Calculated properties

compound  space group  method  mean electron effective mass [electron masses]
hexagonal RbAlSbH  P63mc, no. 186  HLE17  0.16